## CuHgSi3P5 (C2)
DFT (r2SCAN) results
high-frequency dielectric constant ε_∞ (r2SCAN): 12.46

## BaLa₂O₄ (No. 156)
hybrid DFT (HSE06) results
theoretical direct gap E_g^dir: 4.40 eV

## MnFeNi₄Rh₂ (No. 99), V_Fe[0] defect
DFT (r2SCAN) results
change in net spin moment caused by a single vacancy: -2.81 μB

## Mg5Ti2Nb2C3O6 (P-3m1)
r²SCANh results
ρ: 4.97 g/cm3
energy relative to competing phases: 45 meV atom⁻¹